surface-fluorinated rutile SnO₂(110) (4.7 F_t and 4.7 F_br per nm²), surface Sn atom (bonded to 5 O, and to O of the adsorbate; 1.9 Å below the adsorbate-free surface's top heavy atom) beside reacted MoO2Cl2 (turned into Cl2FMoO2 (with F from the slab, on F and Sn)), surface concentration Γ = 0.78 nm⁻²
functional: r2SCAN on r2SCAN+rVV10 geometries
remark: other products may be lower
Bader charge of Sn (ground state): 2.58 e
Bader charge of Sn (with the core hole, counting its charge): 2.89 e